LaRh3Ga2 (P6/mmm, #191) was studied in r2SCAN meta-GGA, where its average volume per atom equals 17.5 Å³ per atom.